DFT results

| compound | space group | theory | net magnetic moment μ [μ_B/atom] |
|---|---|---|---|
| Mn7CuN2 | P4/mmm | LAK | 2.51 |
| Mn7Cr | I4/mmm | DFT (PBEsol) | 0.69 |